DFT results

According to r2SCAN ΔSCF on r2SCAN+rVV10 geometries, a surface Ru atom (bonded to 9 Ru, and to F and Mo of the adsorbate; level with the adsorbate-free surface's top heavy atom) beside intact adsorbed MoF6 on bare Ru(0001) slab (0.99 nm⁻² coverage) (remark: its lab check passed, but had no case like this; at best metastable, as a reacted form is lower) has a Ru 3d5/2 core-level binding energy relative to EF (calibrated against one experimental peak) of 279.96 eV, a Ru 3d5/2 relative binding energy (substrate line set to zero) of -0.04 eV, a Ru 3d5/2 initial-state shift vs. the substrate line of -0.07 eV and a final-state component of the Ru 3d5/2 CLS (referenced to the substrate line) of 0.03 eV.